Calculated properties

crystal, symmetry, theory, remark, m*e along the heaviest axis [m_0]
tetragonal Ba2HfTiN4, No. 99, "a calculation of effective masses (r2SCAN on HSE06's structure, without spin-orbit coupling)", or more, 50
monoclinic TaNbO4Cl2, No. 6, "a calculation of effective masses (r2SCAN on HSE06+D3's structure, without spin-orbit coupling)", or more, 50